| Formula | Space group | Theory | Result |
|---|---|---|---|
| PaSc<sub>2</sub>Na<sub>2</sub>Se<sub>6</sub> | C2/m, monoclinic | r2SCAN+rVV10 | effective hole mass along a direction 6° from the a axis 26 m₀ |
| NaMgRhH6 | F-43m | r2SCAN shifted to the HSE06 gap | RI (long-wavelength limit) 2.03; high-frequency dielectric constant 4.14; index of refraction at 589 nm 2.09; Abbe number 28; energy at which direct absorption first reaches 1 per micrometre 5.18 eV; calculated offset of the absorption onset above the band gap 1.19 eV |